First-principles data

Within optB88-vdW, PtZrSe2Te2 (space group P-3m1) is found to have a N(E) within ~0.4 eV of EF of 0.343 states/eV per atom.